crystal, system, functional, remark, result
hydroxylated α-Al2O3(0001) (15.3 bridging OH/nm²), "band of the bend of OH bonded to two Al (the 2nd highest in wavenumber of 3 such; 2 modes per cell) at the reacting site before the step O-H* + O-HfCl3* → (O)2HfCl2* + HCl (earlier: HfCl4 binds at O-H and loses Cl as HCl), 1.4 nm² cell", DFT (PBEsol), "not checked against measurements; rough, from few k-points", "infrared intensity (per cell, summed over both in-plane directions) 280 km/mol"
clean Si(001)-(2×1) surface, "band of the rock of SiH2 bonded to two Si (mixed with the wag of H bonded to two Si; motion of the slab's own bonds; one mode per cell) at the reacting site after the step Si2H6(g) → Si2H5* + H* (at the two atoms of one dimer (bare Si and bare Si)), 2.4 nm² cell", DFT (PBEsol), "not checked against measurements; the product may have lower forms; rough, from few k-points", "infrared intensity (per cell, summed over both in-plane directions) 43 km/mol"
α-cristobalite SiO2(101) with a single-silanol density of 4.9 nm⁻², "band of the torsion of OH bonded to Si (one mode per cell) at the reacting site after the step O-SiH3* + H2O → O-SiH2(OH)* + H2 (earlier: SiH3(NiPr2) binds at O-H and loses NiPr2 as HNiPr2), 1.6 nm² cell", rev-vdW-DF2, "not checked against measurements; the product may have lower forms; less sure, as it couples to atoms that were held", "infrared intensity (per cell, field normal to the surface) 63 km/mol"
hydroxylated m-HfO2(-111) (2.3 terminal OH and 2.3 μ-OH per nm²), "band of the Hf-Cl stretch of Cl bonded to Hf (mixed with the skeletal bend at Hf bonded to three Cl and three O; skeletal bend at Hf bonded to Cl and six O; one mode per cell) at the reacting site after the step O-H* + HfCl4 → O-HfCl3* + HCl, 1.3 nm² cell", rev-vdW-DF2, "not checked against measurements; the product may have lower forms; less sure, as it couples to atoms that were held", "infrared intensity (per cell, field normal to the surface) 15 km/mol"
β-Si3N4(0001) with surface densities of 6.0 nm⁻² for NH2 and 6.0 nm⁻² for NH, "band of the rock of NH2 bonded to Si (5 modes per cell) at the reacting site before the step N-H* + Hf(NEtMe)4 → N-Hf(NEtMe)3* + HNEtMe, 1.5 nm² cell", rev-vdW-DF2, not checked against measurements, "infrared intensity (per cell, field normal to the surface) 3.3 km/mol"
AlN(10-10) with NH2 and H coadsorbed one per site on all first-layer Al and N atoms respectively, "band of the wag of NH2 bonded to Al (3 modes per cell) at the reacting site after the step N-H* + MoO2Cl2 → N-MoO2Cl* + HCl, 0.9 nm² cell", r2SCAN+rVV10, "not checked against measurements; the product may have lower forms; less sure, as it couples to atoms that were held", "infrared intensity (per cell, field normal to the surface) 12 km/mol"
"fluorinated anatase TiO2(101), with 5.2 terminal F and 5.2 bridging F per nm²", "band of the Ti-F stretch of F bonded to Ti (one mode per cell), 1.2 nm² cell", r2SCAN+rVV10, not checked against measurements; noisy force constants, "infrared intensity (per cell, field normal to the surface) 450 km/mol"
otherwise H-passivated Ge(001)-(2×1) surface, "band of the symmetric Ge-H stretch of GeH3 bonded to Ge (one mode per cell) at the reacting site before the step GeH3* → GeH* + H2(g) (at the two atoms of one dimer (Ge-GeH3 and Ge-H)), 2.6 nm² cell", rev-vdW-DF2, not checked against measurements, "infrared intensity (per cell, field normal to the surface) 36 km/mol"
"GaN(0001) with a full mixed monolayer on the first-layer Ga atoms (75% OH, 25% H2O)", "band of the O-H stretch of hydrogen-bonded OH2 bonded to Ga (the 2nd highest in wavenumber of 5 such; one mode per cell), 1.0 nm² cell", DFT (PBEsol), "not checked against measurements; the slab has an unscreened polarization field; rough, from few k-points", "infrared intensity (per cell, summed over both in-plane directions) 2100 km/mol"
"hydrogen-terminated Si0.5Ge0.5(100) (2×1 reconstruction, one hydrogen atom at each end of every dimer)", "band of the bend of GeH bonded to Ge and two Si (2 modes per cell) at the reacting site before the step Si-H* + Hf(NMe2)4 → Si-Hf(NMe2)3* + HNMe2, 1.2 nm² cell", rev-vdW-DF2, not checked against measurements; one random arrangement of the alloy, "infrared intensity (per cell, field normal to the surface) 0.5 km/mol"
clean Ru(0001) surface, "band of the skeletal bend at N bonded to two C and two Ru (mixed with the antisymmetric Ru-N stretch of N bonded to two C and two Ru; one mode per cell) at the reacting site after the step Hf(NMe2)4 → Hf(NMe2)3* + NMe2*, 1.0 nm² cell", DFT (PBEsol), not checked against measurements; the product may have lower forms, "infrared intensity (per cell, field normal to the surface) 0.1 km/mol"